Q: What does r2SCAN with semicore states give for the 42 Zn atoms in amorphous In-Ga-Zn oxide (In:Ga:Zn = 1:3:6) (defect-free, quenched sample 7) (remark: such values missed their lab check; a learned potential made the glass)?
A: The mean absolute ⁶⁷Zn quadrupolar coupling constant C_Q over all sites is 21.8 MHz, the mean absolute ⁶⁷Zn C_Q of the 38 ZnO4 sites is 21.1 MHz and the mean absolute ⁶⁷Zn C_Q of the 3 ZnO5 sites is 16.5 MHz.

Task: estimate the DFT-r2SCAN result for a-In–Ga–Zn–O with cation ratio In:Ga:Zn = 2:1:3 (defect-free) (remark: such values missed their lab check; a learned potential made the glass).
Answer: mean size of the quadrupole coupling C_Q of ⁶⁷Zn, highest of 7 quenched samples 23.1 MHz, 1σ scatter of the mean quadrupole coupling constant magnitude C_Q of ⁶⁷Zn over 7 quenched samples 1.6 MHz, gallium-71 mean absolute C_Q (average of 7 quenched samples) 15.0 MHz, average magnitude of the ⁷¹Ga quadrupole coupling constant C_Q, minimum of 7 quenched samples 13.6 MHz, mean size of the quadrupole coupling C_Q of ⁷¹Ga, highest of 7 quenched samples 16.7 MHz and 1σ configurational spread of the mean ⁷¹Ga quadrupole coupling magnitude C_Q among 7 quenched configurations 1.1 MHz

Task: estimate the LAK on r2SCAN geometries result for the 60 Zn atoms in amorphous Ga-Zn-O with Ga:Zn = 1:5 (defect-free, quenched sample 6) (remark: such values missed their lab check; a learned potential made the glass).
Answer: mean absolute ⁶⁷Zn quadrupolar coupling constant C_Q over all sites 21.5 MHz, mean absolute ⁶⁷Zn C_Q of the 55 ZnO4 sites 21.8 MHz and mean absolute ⁶⁷Zn C_Q of the 5 ZnO5 sites 19.1 MHz

Task: estimate the r2SCAN with semicore states result for the 6 Zn atoms in amorphous In-Ga-Zn oxide (In:Ga:Zn = 10:1:1) (defect-free, quenched sample 5) (remark: such values missed their lab check; a learned potential made the glass).
Answer: mean absolute ⁶⁷Zn quadrupolar coupling constant C_Q over all sites 20.8 MHz, mean absolute ⁶⁷Zn C_Q of the 3 ZnO4 sites 21.9 MHz and mean absolute ⁶⁷Zn C_Q of the 3 ZnO5 sites 19.6 MHz

Q: What does LAK on r2SCAN geometries give for the 48 Zn atoms in amorphous In-Zn-O with In:Zn = 1:2 (defect-free, quenched sample 7) (remark: such values missed their lab check; a learned potential made the glass)?
A: The mean absolute ⁶⁷Zn quadrupolar coupling constant C_Q over all sites is 21.6 MHz, the mean absolute ⁶⁷Zn C_Q of the 36 ZnO4 sites is 20.9 MHz and the mean absolute ⁶⁷Zn C_Q of the 10 ZnO5 sites is 17.6 MHz.